compound & system & theory & remark & result \\
\hline
N2H4 adsorbed on Ru(10-15) & - & RPBE//rev-vdW-DF2 & the same calculation in rev-vdW-DF2 missed its lab check & E$_{ads}$ (negative if bound) -1.19 eV; formation energy relative to NH$_{3}$(g) and H$_{2}$(g) 0.82 eV \\
amorphous indium gallium zinc oxide with an atomic ratio of In:Ga:Zn = 1:3:2 & In atom (bonded to 5 O at 2.05 to 2.32 Å), defect-free, melt-quenched sample 7 & LAK on r2SCAN geometries & such values missed their lab check, which had only other elements; a learned potential made the glass & C_Q(¹¹⁵In) -346 MHz \\